- Mo2SiGe3 (Amm2): WC density of states within about 0.2 eV of the Fermi level 0.181 states/eV per atom
- InY2RbS4 (P-6m2), (11-20) biaxial strain, ε = -1%: DFT-PBEsol energy relative to the unstrained cell 1.516 meV/atom, mean in-plane stress, positive in tension -0.961 GPa
- PbZnCd2Se2Te2 (Cm): rev-vdW-DF2 energy of formation -0.42 eV per atom
- In2ScLuN4 (Cmmm): DFT-HSE06 theoretical band gap 1.16 eV